DFT results

amorphous InGaZnO4 (cooled at 3 K/ps), O atom (bonded to 1 In, 2 Ga and 1 Zn at 1.90 to 2.36 Å), defect-free, quenched sample 5
functional: r²SCAN
remark: such values missed their lab check; a learned potential made the glass
nuclear quadrupole coupling constant C_Q of ¹⁷O: 4.79 MHz
EFG tensor asymmetry: 0.87